r2SCAN+U predicts that CaMg14NiO16 (space group Pmmm) (at 300 K) has a median free path (heat carriers) of 190 nm, a median speed (heat carriers) of 5.8 km/s and a median lifetime (heat carriers) of 35 ps.
DFT-r2SCAN gives In2(HPO3)3 (space group P63/m) (at 300 K) a frequency below which heat is carried (50%) of 41 cm-1 and a frequency below which heat is carried (90%) of 76 cm-1.
DFT-r2SCAN predicts that BeSeO3·H2O (space group P212121) has an isochoric specific heat at 298 K of 0.730 J/(g K).
HSE06+SOC gives electrons in As2Se2S (space group R3m) a Seebeck coefficient at 900 K (doping 1e+18 per cm³) of -541 μV/K, a Seebeck coefficient at 900 K (doping 1e+19 per cm³) of -433 μV/K, a Seebeck coefficient at 900 K (doping 1e+20 per cm³) of -254 μV/K and a Seebeck coefficient at 900 K (doping 1e+21 per cm³) of -135 μV/K.
DFT-r2SCAN predicts that wadeite-type potassium tetrasilicate (T/K = 600) has a median free path (heat carriers) of 2.5 nm, a median speed (heat carriers) of 3.3 km/s and a median lifetime (heat carriers) of 1.1 ps.
PBEsol+SOC predicts that HfGeSe (space group P4/nmm, No. 129) has a plasma energy of 2.5 eV, a root mean square Fermi speed of 0.57 ×10⁶ m/s, a states of both spins at Fermi level of 0.13 per eV per atom, an electron phonon coupling lambda of 0.14, a transport electron phonon coupling of 0.15 and a phonon energy below which half of the transport coupling lies of 20 meV.
r2SCAN+U predicts that CoFeTa<sub>4</sub>O<sub>12</sub> (space group Cmmm, No. 65) (remark: without LO-TO splitting) has a highest zone-center phonon frequency of 889 cm-1.
DFT-r2SCAN predicts that Sr<sub>2</sub>La<sub>2</sub>O<sub>5</sub> (space group Cmce, No. 64) has a highest phonon frequency of 553 cm-1, a highest longitudinal phonon frequency at gamma of 553 cm-1, a mean phonon frequency of 233 cm-1, a Debye temperature of the mean phonon frequency of 447 K, a widest phonon gap of 0 cm-1 and a zero point energy of 43.4 meV/atom.
DFT-HSE06 predicts that Ag<sub>4</sub>MgF<sub>6</sub> (space group P4/mnc, No. 128) has an electronic permittivity of 2.88, a refractive index of 1.70, a birefringence of 0.036, a reflectance below the gap of 0.067 and an electronic polarisability of 14.0 Å³ per formula unit.
r2SCAN+SOC gives half-Heusler DyNiSb (remark: The undoped crystal's own electrons and holes change the coefficient by 10 μV/K or more up to 10¹⁹ per cm³ at 600 K and up to 10²⁰ at 900 K, and the second set's often at heavier doping and lower temperature too. Those values hang on the gap, and on giving electrons and holes the same relaxation time. In the DFT code and without spin-orbit coupling, HSE06 gives these bands a gap of 0.45 eV) a undoped Seebeck coefficient (300 K) of 143 μV/K, a undoped Seebeck coefficient (600 K) of 60 μV/K and a undoped Seebeck coefficient (900 K) of 25 μV/K.
r2SCAN+SOC gives free holes in BaSrMgAsP (space group Cmc2<sub>1</sub>, No. 36) a highest power factor over relaxation time (300 K) of 7.2 ×10¹⁰ W/(m K² s), a highest power factor over relaxation time (600 K) of 21 ×10¹⁰ W/(m K² s) and a highest power factor over relaxation time (900 K) of 32 ×10¹⁰ W/(m K² s).
DFT-r2SCAN predicts that Mg<sub>2</sub>Pt<sub>3</sub>O<sub>8</sub> (space group C2/m, No. 12) (T/K = 600) has a lattice thermal conductivity (a) of 5.4 W/(m K), a lattice thermal conductivity (b) of 14 W/(m K) and a lattice thermal conductivity (c) of 18 W/(m K).